First-principles data

Zn3YN3 [P6_3/mmc] / r2SCAN + spin-orbit coupling (remark: The undoped crystal's own electrons and holes change the coefficient by 10 μV/K or more up to 10¹⁸ per cm³ at 900 K, and the second set's often at heavier doping and lower temperature too. Those values hang on the gap, and on giving electrons and holes the same relaxation time. r2SCAN usually makes a gap too narrow. HSE06 gives these bands a gap of 1.84 eV) / undoped conductivity σ divided by scattering time τ at 600 K 0.00056 ×10¹⁸ per Ω m s / undoped conductivity σ divided by scattering time τ at 900 K 0.020 ×10¹⁸ per Ω m s
Ag5VS4F2 [Amm2] / HSE06 + spin-orbit coupling / a-axis electrical conductivity per relaxation time σ/τ of the undoped material at 600 K 0.00026 ×10¹⁸ per Ω m s / a-axis electrical conductivity per relaxation time σ/τ of the undoped material at 900 K 0.014 ×10¹⁸ per Ω m s / σ_b/τ (undoped, 600 K) 0.00026 ×10¹⁸ per Ω m s / σ_b/τ (undoped, 900 K) 0.018 ×10¹⁸ per Ω m s / undoped electrical conductivity over relaxation time along the c axis at 600 K 0.00023 ×10¹⁸ per Ω m s / undoped electrical conductivity over relaxation time along the c axis at 900 K 0.015 ×10¹⁸ per Ω m s